Calculated properties

2H-MoS2 (space group P63/mmc, hexagonal), (Cl_S + Ti_Mo) complex, 2H polytype, at the measured lattice, charge -1, atom: Mo with 5 S at 2.38 to 2.40 Å and 1 Cl at 2.47 Å, 2.5 Å from the defect; DFT (r2SCAN); net Bader charge on Mo in the ground state 1.22 e; Δq_Bader(Mo) relative to the pristine bulk -0.02 e